{"compound": "Pmmn Cu3Al(100) on P-1 HfZrO4(101) [baddeleyite (-101)]", "method": "r²SCAN+rVV10", "remark": "this method failed a lab check: work of separation", "work of separation (WoS) [J/m²]": 1.31}
{"compound": "ZrSe2/PtSTe heterobilayer", "method": "r²SCAN+rVV10 with HSE06 band edges", "remark": "unreliable, as it has next to no gap; this method failed a lab check: barrier for holes", "VBO (bottom layer − the top layer) [eV]": 0.801}
{"compound": "film of Pt(110) on La3TaO7(001)", "method": "r²SCAN+rVV10", "remark": "this method failed a lab check: work of separation", "work of separation (WoS) [J/m²]": 1.93}
{"compound": "Tc3La on amorphous ZrO2", "method": "DFT (r2SCAN)", "remark": "a learned potential made the glass; this method failed a lab check: effective work function on HfO₂", "eWF [eV]": 3.579}